Formula; Case; Theory; Remark; Lower limit of lg(r_TiN(100)/r_SiO2) at 350 °C; Upper limit of log10 of the uptake rate on TiN(100) over that on SiO2 at 350 °C
TiN(100) (bare) versus OH-terminated a-SiO2 at 4.1 per nm²; "initial uptake of (2,4-dimethylpentadienyl)(ethylcyclopentadienyl)ruthenium after the inhibitor bis(dimethylamino)dimethylsilane (100 Pa; a full layer wherever it stays), precursor pressure of 10 Pa"; transition-state theory on optB88-vdW//r2SCAN+rVV10 (no better than guessing on published processes); "r2SCAN+rVV10 missed its lab check on sticking probabilities; first steps on ideal surfaces, not a film's selectivity; one patch of a glass that a learned potential made; the limits are for a further step that takes 1 s or no time; the slab has a lower form; this approach missed its lab check on selectivity; uptake on SiO2 is rough; uptake on TiN(100) may be too low"; 2.2; 5.6